formula & symmetry & system & method & result \\
\hline
MgCdZnSe3 & P63mc & at 6 GPa & SCAN0 & onset of strong absorption (10 per μm) 4.623 eV; reflectance at 589 nm 15.13 %; refractive index at 589 nm 2.273; extinction coefficient at 589 nm 0.000; refractive index at 193 nm 2.991; extinction coefficient at 193 nm 1.120 \\
HfCuSn & P63/mmc & - & PET-OMat-S (machine-learned potential) & lowest optical phonon at the zone centre (negative if imaginary) -89.93 cm⁻¹ \\
CdK$_{2}$GeTe$_{4}$ & #121 & - & r²SCAN & volume 34.0 Å³ per atom \\
B$_{4}$P$_{3}$As & #121 & uniaxial strain ∥ [001]: -2% & PBEsol & energy relative to the unstrained cell 4.516 meV/atom; uniaxial stress, positive in tension -5.879 GPa \\
WNbV2C3 & R3m & - & HSE06 & density of states within about 0.2 eV of the Fermi level 0.391 states/eV per atom \\
C26H8I2F14N2O4 & P-1 & - & LDA & formation energy -0.75 eV per atom \\
Li2CrBr4 & C2/m & -0.8% biaxial strain in the (010) plane & r²SCAN & volume 23.3 Å³ per atom \\
Ni$_{7}$Ge$_{2}$Si$_{2}$ & #156 & - & MACE-MPA-0 (machine-learned potential) & lowest optical phonon at the zone centre (negative if imaginary) 52.14 cm⁻¹ \\
Nb2Co2GeGa & Pmc21 & - & MACE-MPA-0 (machine-learned potential) & lowest optical phonon at the zone centre (negative if imaginary) 67.37 cm⁻¹ \\
Pb$_{5}$Ge$_{3}$O$_{8}$ & #107 & - & HSE06 & calculated smallest direct gap 1.749 eV; hole mass (harmonic mean over directions) 1.433 m_e; median energy of the optical transitions 5.662 eV \\
Zn$_{2}$NiSc$_{3}$ & #164 & external pressure of 6 GPa & PBEsol & density of states within about 0.2 eV of the Fermi level 0.669 states/eV per atom \\
Pd$_{2}$TiZrSi$_{2}$ & #160 & (11-20)-plane biaxial strain: +1.6% & r²SCAN & hole mass (harmonic mean over directions) 0.679 m_e; median energy of the optical transitions 2.782 eV; energy relative to the unstrained cell 7.058 meV/atom; mean in-plane stress, positive in tension 3.982 GPa \\